Computed values

According to DD-r2SCAN, interstitial Cu in diamond cubic Si (Fd-3m) (in its lowest form at each charge) has a diagonal component of the isotropic elastic dipole tensor, P_11 = P_22 = P_33 (charge state +1, E_F at VBM, positive for lattice expansion) of 3.4 eV.